Simulation summary

ordered Zn₀.₅Mg₀.₂₅Cd₀.₂₅S₀.₇₅Se₀.₂₅ (Pm)
functional: HSE06
calculated band gap: 2.77 eV

Sr2Au2Sn (C2/m)
functional: PBEsol
volume: 26.7 Å³/atom

CaRhZn₂ intermetallic (Cmcm)
functional: PBEsol
volume: 18.0 Å³/atom

lanthanum yttrium lutetium oxide (LaY₂Lu₃O₉) (Cm), neutral interstitial lanthanum (Laᵢ), 30 atoms per supercell, pure elements as reference
functional: r2SCAN+D3(BJ)-ATM+SOC
remark: doubtful: it includes the strain energy of another functional's geometry
formation energy: 6.49 eV

Mn2TiS4 (Cm), (010) surface, 6.4 Å film
functional: HSE06
net magnetic moment: 1.29 μB/atom

zinc bismuth fluoride (ZnBi₂F₁₂) (P1̄)
functional: rVV10
lowest optical phonon at the zone centre (negative if imaginary): 60.71 cm⁻¹

HfTiTaPd intermetallic (P4mm), (110)-oriented surface, film thickness 4.6 Å
functional: HISS
calculated band gap: 0.00 eV

calcium indium bromide (CaInBr₃) (Cmcm), (110)-oriented surface, film thickness 8.0 Å
functional: HSE06
electron affinity: 2.65 eV